First-principles data

When Si: the Si(001) surface with 1 N, 3 P and 2 H added, and 3 Si removed, structure 25a31e is calculated with PBEsol, the E − E_initial is 0.07 eV.